First-principles data

| crystal | space group | method | result |
|---|---|---|---|
| trigonal Bi₂RbCs₂Br₉ | P321 | r2SCAN+rVV10 | per-atom electron population of the occupied Bi(6p) states 2.1; per-atom electron population of the occupied Br(4p) states 5.5; normalized first moment of the occupied Br 4p projected density of states about the VBM -1.56 eV |
| monoclinic PdY₂Si₂ | C2/m | r²SCAN | per-atom electron population of the occupied Y(4d) states 2.1; EF-referenced center of mass of the occupied Y 4d partial DOS -2.30 eV; per-atom electron population of the occupied Pd(4d) states 9.2; EF-referenced center of mass of the occupied Pd 4d partial DOS -3.72 eV; per-atom electron population of the occupied Si(3p) states 3.0; EF-referenced center of mass of the occupied Si 3p partial DOS -2.86 eV |
| Mo3Ga8 | C2/m | r²SCAN | per-atom electron population of the occupied Mo(4d) states 5.6; EF-referenced center of mass of the occupied Mo 4d partial DOS -2.17 eV; per-atom electron population of the occupied Ga(4s) states 1.0; EF-referenced center of mass of the occupied Ga 4s partial DOS -6.76 eV; per-atom electron population of the occupied Ga(4p) states 2.0; EF-referenced center of mass of the occupied Ga 4p partial DOS -4.23 eV |
| hexagonal Ga₂PdHf₆ | P6̄2m | r²SCAN | per-atom electron population of the occupied Hf(5d) states 3.0; EF-referenced center of mass of the occupied Hf 5d partial DOS -1.67 eV; per-atom electron population of the occupied Pd(4d) states 9.0; EF-referenced center of mass of the occupied Pd 4d partial DOS -4.49 eV; per-atom electron population of the occupied Ga(4s) states 1.1; EF-referenced center of mass of the occupied Ga 4s partial DOS -6.57 eV |
| monoclinic CdCuRbO₂ | P2/c | r²SCAN | per-atom electron population of the occupied Rb(4p) states 6.0; normalized first moment of the occupied Rb 4p projected density of states about the VBM -10.62 eV; per-atom electron population of the occupied Cu(3d) states 9.5; normalized first moment of the occupied Cu 3d projected density of states about the VBM -1.72 eV; per-atom electron population of the occupied Cd(4d) states 9.9; normalized first moment of the occupied Cd 4d projected density of states about the VBM -7.72 eV |
| cubic Zn₆Ni₇Ge₂ | Fd3̄m | r²SCAN | per-atom electron population of the occupied Ge(4p) states 3.5; EF-referenced center of mass of the occupied Ge 4p partial DOS -4.20 eV |
| tetragonal K₃OBr | P4/mbm | r2SCAN+rVV10 | per-atom electron population of the occupied K(3p) states 6.0; normalized first moment of the occupied K 3p projected density of states about the VBM -14.01 eV; per-atom electron population of the occupied O(2p) states 5.4; normalized first moment of the occupied O 2p projected density of states about the VBM -0.50 eV; per-atom electron population of the occupied Br(4p) states 5.7; normalized first moment of the occupied Br 4p projected density of states about the VBM -4.15 eV |
| monoclinic C₈H₁₅Cl₃HgN₂ | Cc | r2SCAN+rVV10 | per-atom electron population of the occupied C(2p) states 3.0; normalized first moment of the occupied C 2p projected density of states about the VBM -4.41 eV; per-atom electron population of the occupied Cl(3p) states 5.6; normalized first moment of the occupied Cl 3p projected density of states about the VBM -1.15 eV |